one-shot HSE06 on r2SCAN+rVV10 orbitals and geometries run on a free-standing (-111) film of 5 cation layers cut from monoclinic (P21/c) ZrO2, at +1.5% biaxial strain, bare (remark: not checked against measurements; the k-mesh can miss a band edge) finished: energy from the valence band maximum to the vacuum level (average of both surfaces) = 7.52 eV, χ (mean of both faces) = 2.38 eV, calculated band gap (counting any surface states) = 5.1 eV